{"compound": "titanous fluoride", "space_group": "Cmmm", "method": "r2SCAN+U", "formation energy from the elements [eV per atom]": -3.7, "measured": "TiF3 (R-3c): formation enthalpy = -343.1 kcal/mol (298 K)"}
{"compound": "Gd2MoO5", "space_group": "C2/m", "method": "DFT-PBE", "formation energy from the elements [eV per atom]": -2.9}
{"compound": "sodium antimony hexafluoride", "space_group": "R-3", "method": "hybrid DFT (HSE06)", "formation energy from the elements [eV per atom]": -2.6, "measured": "NaSbF6 (Fm-3m): formation enthalpy = -2.669 eV/atom (298 K)"}
{"compound": "MgCrAs", "space_group": "P4/nmm", "method": "DFT (r2SCAN)", "formation energy from the elements [eV per atom]": -0.5}